Simulation summary

| Crystal | Symmetry | Functional | Result |
|---|---|---|---|
| BaNbF6 | R-3m | r2SCAN meta-GGA | hole mass (in the ab plane) 28 m_e |
| ZnK2Si2O6 | C222_1 | r2SCAN meta-GGA | mean Bader charge (K) 0.87 e; mean Bader charge (Zn) 1.33 e; mean Bader charge (Si) 3.31 e; mean Bader charge (O) -1.62 e |